- PdCuAl2 in Fm-3m, No. 225: GAM electronic density of states near the Fermi level (within about 0.2 eV) 0.210 states/eV per atom, average band velocity magnitude at E_F 11.83 10⁵ m/s, directionally averaged bare plasma frequency 7.396 eV, ρ_0λ averaged over transport directions 10.54 10⁻¹⁶ Ω m²
- In4Al3P6Sb in Cm, +3% shear strain between [001] and [010]: PBEsol+D3(BJ) calculated lowest direct band-gap energy E_dir 0.922 eV
- CaTi2S5 in C2, No. 5: MACE-MPA-0 (machine-learned potential) E_form -1.3 eV atom⁻¹
- MnAu2 in I4/mmm, No. 139: LDA net spin moment 1.3 Bohr magnetons per atom [experiment: saturation moment per atom = 1.13 μB (tetragonal, in a saturating field, field-induced ferromagnetic state, fields up to 300 kOe, pulsed-field magnetization)]
- BaPt2As in I-42d, No. 122, [110] axis strained uniaxially by -1%: HISS calculated band-gap energy 0.0 eV
- NiCuAl2 in R3m: LDA average volume per atom 13 A^3/atom
- CdSn3Se4 in P4/mmm, No. 123: LDA electronic density of states near the Fermi level (within about 0.2 eV) 0.126 states/eV per atom
- Al2B3N4As in Imm2, on the lattice of Al2B3N4P: HSE06 calculated lowest direct band-gap energy E_dir 1.212 eV
- BaAlGaSn2 in I-4m2, on the lattice of BaMgGaSn2: SCAN+rVV10 electronic density of states near the Fermi level (within about 0.2 eV) 0.348 states/eV per atom
- Sc3In2Al2N7 in R-3m, No. 166, -2% equibiaxial strain in (0001): PBEsol average volume per atom 10 A^3/atom
- MnCo2S4 in P-1, No. 2: PBEsol (remark: not the ground state) electronic density of states near the Fermi level (within about 0.4 eV) 0.653 states/eV per atom, DOS spin polarization near E_F -0.43 %, max. atomic spin moment m_s 1.560 μB
- wurtzite MgSe in P63mc, No. 186: ωB97X calculated lowest direct band-gap energy E_dir 8.034 eV [experiment: MgSe (zinc blende, F-43m): band gap = 4.05 eV (300 K)]
- AgGeSeS2 in C2/m: r2SCAN+D3(BJ) electronic density of states near the Fermi level (within about 0.2 eV) 0.595 states/eV per atom
- Lu2Zr2Se7 in Fd-3m, No. 227: SevenNet-l3i5 (machine-learned potential) average volume per atom 27 A^3/atom
- In2GaBBi2Sb2 in Pmm2, No. 25: PET-OMAD-S (machine-learned potential) lowest Γ-point phonon frequency excluding acoustic modes (imaginary reported as negative) 30.78 cm-1
- SrCuO6I in P312, +1.5% uniaxial strain along [1-100]: r²SCAN (remark: doubtful: two programs disagree under PBEsol) energy relative to the unstrained structure 1.341 meV/atom, applied uniaxial stress (σ > 0 for tension) 2.110 GPa
- AgGeSiAs3 in P1, No. 1: HSE06 calculated band-gap energy 0.0 eV
- Na2CaMgAs2 in P-4m2, No. 115: N12 elastic constant C33 57.32 GPa, elastic constant C44 11.10 GPa, Voigt-Reuss-Hill Poisson ratio ν_VRH 0.269, longitudinal sound velocity v_l (polycrystalline) 4.220 km s⁻¹, aggregate shear-wave velocity V_S 2.374 km s⁻¹, Debye characteristic temperature from elastic data 268.8 K
- NaLiSn2I6 in R3, No. 146: r²SCAN calculated lowest direct band-gap energy E_dir 1.988 eV
- SbNO in I212121, No. 24: r²SCAN calculated band-gap energy 1.5 eV
- InB5P4As2 in P3m1, No. 156: HSE06 calculated band-gap energy 0.0 eV
- Lu3CuO6 in P-1, No. 2, [100] axis strained uniaxially by +2%: DD-r2SCANH+SOC calculated band-gap energy 2.3 eV
- FeCd2 in Cmcm: PBEsol+SOC net spin moment 0.8 Bohr magnetons per atom
- YSeCl in F-43m: HSE06 crystallographic density D_x 4.418 g/cm³, avg. NN distance r_NN 2.917 Å, a-axis length 6.736 Å, mean distance d_avg of the 8 nearest atoms from the Y site 2.917 Å